{"compound": "α-FeSi₂ contact on Si(100), with Li segregation", "method": "r2SCAN meta-GGA", "interfacial energy γ [J m⁻²]": 0.94}
{"compound": "YSi(111) on CdTe(110)", "method": "r2SCAN+rVV10", "remark": "this method failed a lab check: work of separation", "work of separation W_sep [J m⁻²]": 0.88}